DFT results

Y3TiO in Pm-3m; BEEF-vdW (remark: doubtful: the run may have ended in a false, metastable or unconverged electronic or spin state); total magnetic moment per atom: 0.00 Bohr magnetons per atom
1T-VTe2 in P-3m1; BEEF-vdW; total magnetic moment per atom: 0.39 Bohr magnetons per atom
MnAsTe<sub>2</sub> in R-3m, no. 166, 2/2 SL; DFT (PBEsol); total magnetic moment per atom: 0.92 Bohr magnetons per atom
Mn<sub>2</sub>NiPdAl<sub>4</sub> in Pmmm, no. 47, 1/1 SL; DFT-LDA; total magnetic moment per atom: 0.46 Bohr magnetons per atom